Simulation summary

cubic ordered Cd0.75Zn0.25S (P-43m, no. 215) / r2SCAN shifted to the HSE06 gap / n∞ 2.29 / electronic contribution to the dielectric constant 5.27 / index of refraction n for 589 nm light 2.46 / direct-transition absorption onset at α = 1 × 10⁴ cm⁻¹ 2.35 eV / theoretical onset–gap separation (E_onset − E_gap) 0.02 eV / direct-transition absorption onset at α = 10 × 10⁴ cm⁻¹ 3.52 eV
Ba(XeF2)5(AsF6)2 (Fmmm) / r2SCAN shifted to the HSE06 gap / n∞ 1.57 / electronic contribution to the dielectric constant 2.45 / index of refraction n for 589 nm light 1.59 / Δn(λ → ∞) 0.218 / birefringence Δn at 589 nm 0.236 / Abbe's number 42
rhombohedral TlIBr2 (R-3m, no. 166) / r2SCAN+rVV10 shifted to the HSE06 gap / n∞ 2.10 / electronic contribution to the dielectric constant 4.41 / index of refraction n for 589 nm light 2.29 / Δn(λ → ∞) 0.768 / birefringence Δn at 589 nm 0.997 / direct-transition absorption onset at α = 1 × 10⁴ cm⁻¹ 2.64 eV
trigonal MoTaHfO6 (P-31c, no. 163) / r2SCAN+U shifted to the HSE06 gap / n∞ 2.26 / electronic contribution to the dielectric constant 5.11 / index of refraction n for 589 nm light 2.36 / Δn(λ → ∞) 0.133 / birefringence Δn at 589 nm 0.142 / Abbe's number 16